Calculated properties

Task: estimate the r²SCAN result for the (013) surface plane of orthorhombic Ta20Os7Au3 (Amm2).
Answer: surface energy 2.88 J/m²

Task: estimate the r²SCAN result for the (21-31) surface plane of rhombohedral Bi3RhZrIr3O14 (R-3m).
Answer: surface energy 1.21 J/m²

Task: estimate the r²SCAN result for the (10-10) surface plane of trigonal NaBaAsO4 (P3m1) (remark: perhaps lowered by a distortion).
Answer: surface energy 0.63 J/m²

Q: What does GGA-PBEsol give for the (102) surface of TiNbAsSe (Pmc21)?
A: The surface energy is 1.41 J/m².

Task: estimate the r²SCAN result for the (100) surface plane of cubic Nb4Mn8Sn3Ge (Pm-3m).
Answer: surface energy 1.47 J/m²

Task: estimate the r²SCAN result for the (211) surface plane of cubic MnFe3 (Fm-3m).
Answer: surface energy 2.23 J/m²

Task: estimate the r²SCAN result for the (001) surface plane of tetragonal Li3Be2(PO4)F4 (P-4).
Answer: surface energy 0.33 J/m²

Task: estimate the r²SCAN result for the (100) surface plane of orthorhombic BeB2O4 (Pna21).
Answer: surface energy 1.39 J/m²